an O vacancy near the interface of Al2O3 on Ga-terminated GaAs(001), 1.3 Å into the amorphous Al2O3 from interface 2, the lower cation-terminated (001) face of GaAs against Al2O3, at a site bonded to 2 Al + 1 Ga by HISS (remark: one site in one model; not converged with the cell's size; a lower structure may be missing; the same calculation in HSE06 missed its lab check) -> thermodynamic charge-state transition energy (+2/+1) from the valence band top of GaAs 0.85 eV
interstitial H near the interface of HfO2 on Ga-terminated GaAs(001), 5.4 Å into the GaAs from interface 2, the lower cation-terminated (001) face of GaAs against HfO2, bonded to 1 As + 1 Ga at charge +1, bonded to 1 Ga at charge -1 by r²SCAN (remark: one site in one model; a metastable level in HSE06; its depth differs with its charge; the same calculation in HSE06 missed its lab check) -> thermodynamic charge-state transition energy (0/-1) from the valence band top of GaAs 0.31 eV
near-interface H_i at the GaAs(001)/pseudomorphic In$_{0.5}$Ga$_{0.5}$P interface, 7.1 Å into GaAs from interface 1, bonded to 1 As + 1 Ga at charge +1 and to 1 Ga at charge -1 by HSE06 (remark: one site in one model; a metastable level; this method missed its lab check) -> thermodynamic charge-state transition energy (+1/0) from the valence band top of GaAs 1.23 eV, thermodynamic transition level (+1/0), energy below the conduction band edge of GaAs 0.01 eV, thermodynamic charge-state transition energy (+1/0) from the valence band top of In$_{0.5}$Ga$_{0.5}$P 1.59 eV, thermodynamic transition level (+1/0), energy below the conduction band edge of In$_{0.5}$Ga$_{0.5}$P 0.17 eV, thermodynamic charge-state transition energy (0/-1) from the valence band top of GaAs 0.38 eV, thermodynamic transition level (0/-1), energy below the conduction band edge of GaAs 0.87 eV